Simulation summary

DFT-r2SCAN gives Sc8Ru2Pd (Imm2) a Sc 3d PDOS at E_F (states/eV/Sc atom) of 1.11, a Ru 4d PDOS at E_F (states/eV/Ru atom) of 0.24 and a Pd 4d PDOS at E_F (states/eV/Pd atom) of 0.18. DFT-r2SCAN gives intermetallic BaAuZn2 (R3m) a Ba 5d PDOS at E_F (states/eV/Ba atom) of 0.81, an Au 5d PDOS at E_F (states/eV/Au atom) of 0.063 and a Zn 3d PDOS at E_F (states/eV/Zn atom) of 0.006. DFT-r2SCAN predicts that intermetallic Ba12Sr3Mg (P4/mmm) has a Ba 5d PDOS at E_F (states/eV/Ba atom) of 0.96 and a Sr 4d PDOS at E_F (states/eV/Sr atom) of 0.62. DFT-r2SCAN predicts that Ta3Mn4Al (P4/mmm) has a Ta 5d PDOS at E_F (states/eV/Ta atom) of 0.28, a Mn 3d PDOS at E_F (states/eV/Mn atom) of 0.31 and an Al 3p PDOS at E_F (states/eV/Al atom) of 0.17. DFT-r2SCAN gives Mg2Pt3Si2 (R3m) a Pt 5d PDOS at E_F (states/eV/Pt atom) of 0.50 and a Si 3p PDOS at E_F (states/eV/Si atom) of 0.60. DFT-r2SCAN predicts that BaAlSi (Pnma) has a Ba 5d PDOS at E_F (states/eV/Ba atom) of 0.30, an Al 3p PDOS at E_F (states/eV/Al atom) of 0.18 and a Si 3p PDOS at E_F (states/eV/Si atom) of 0.18. DFT-r2SCAN gives Ni6Ge2P (P-62m) a Ni 3d PDOS at E_F (states/eV/Ni atom) of 0.21, a Ge 4s PDOS at E_F (states/eV/Ge atom) of 0.040, a Ge 4p PDOS at E_F (states/eV/Ge atom) of 0.17 and a P 3p PDOS at E_F (states/eV/P atom) of 0.14. DFT-r2SCAN gives Ba2SrNbO6 (C2/m) a Ba 5d PDOS at E_F (states/eV/Ba atom) of 0.083, a Sr 4d PDOS at E_F (states/eV/Sr atom) of 0.047, a Nb 4d PDOS at E_F (states/eV/Nb atom) of 0.010 and an O 2p PDOS at E_F (states/eV/O atom) of 0.98. DFT-r2SCAN predicts that Ca2NiAl4Si2 (I4/mmm) has a Ca 3d PDOS at E_F (states/eV/Ca atom) of 0.51, a Ni 3d PDOS at E_F (states/eV/Ni atom) of 0.20, an Al 3p PDOS at E_F (states/eV/Al atom) of 0.11 and a Si 3p PDOS at E_F (states/eV/Si atom) of 0.28. DFT-r2SCAN gives intermetallic VNiRhZn (P4mm) a V 3d PDOS at E_F (states/eV/V atom) of 1.36, a Ni 3d PDOS at E_F (states/eV/Ni atom) of 0.63, a Rh 4d PDOS at E_F (states/eV/Rh atom) of 0.45 and a Zn 3d PDOS at E_F (states/eV/Zn atom) of 0.008. DFT-r2SCAN gives intermetallic La2PtAl6 (P-3m1) a La 5d PDOS at E_F (states/eV/La atom) of 0.75, a La 4f PDOS at E_F (states/eV/La atom) of 0.12, a Pt 5d PDOS at E_F (states/eV/Pt atom) of 0.31 and an Al 3p PDOS at E_F (states/eV/Al atom) of 0.36. DFT-r2SCAN predicts that Sr2YPd9 (R-3m) has a Sr 4d PDOS at E_F (states/eV/Sr atom) of 0.12, an Y 4d PDOS at E_F (states/eV/Y atom) of 0.23 and a Pd 4d PDOS at E_F (states/eV/Pd atom) of 0.58.